First-principles data

When an O atom (of a hydroxyl; neighbours Zn at 2.03 Å (which has 4 O), Zn at 2.08 Å (4 O), Zn at 2.10 Å (4 O); H at 0.966 Å; 0.97 Å from the defect) at interstitial H (charge +1; as a hydroxyl; nearest metals Zn at 2.7 Å, Zn at 2.7 Å, Zn at 2.7 Å, Zn at 3.5 Å and In at 3.8 Å) in InGaZnO4 in a low-density amorphous state at 5.24 g/cm³ is calculated with r2SCAN ΔSCF (remark: a learned potential made the glass; without the cell's charged background, about 0.2 eV higher per unit of positive charge), the core-level O 1s binding-energy shift (relative to its element's mean in the defect-free film) is 1.88 eV.